Computed values

Crystal; Case; Method; Remark; Core-level O 1s binding energy (from the vacuum level of the adsorbate-free surface, calibrated to one measured line) [eV]; Core-level O 1s binding-energy shift (relative to the substrate's own line) [eV]
α-cristobalite SiO₂(101) with 4.9 Q³ silanols/nm²; "surface O atom (bonded to 2 Si, and to Zr of the adsorbate; 1.3 Å below the adsorbate-free surface's top heavy atom) beside intact adsorbed ZrBr4, coverage = 0.61/nm2"; PBEsol ΔSCF on r2SCAN+rVV10 geometries; its lab check passed, but had no case like this; 538.76; 0.82